First-principles data

With rev-vdW-DF2//r2SCAN+rVV10, we obtain for the etch step (*Si)(*SiH)2SiH + HF(g) + H2O(g) → (*SiH)2SiHF + *SiH + H2O(g) (HF breaking the Si-Si back bond, with H2O as the proton's relay) on Si(110) with a monolayer of H (one on each outermost Si atom) (1.25 nm² cell) (remark: not checked against measurements) a co-adsorption energy of both molecules before reaction (negative if bound) of -0.66 eV, a reaction energy (from the separated reactants to the separated products) of -0.58 eV, a reaction energy (from the separated reactants to the separated products, at the best site found) of -0.64 eV, a reaction energy (from the separated reactants to the adsorbed products, before desorption) of -0.79 eV and a desorption energy of the gaseous product of 0.21 eV.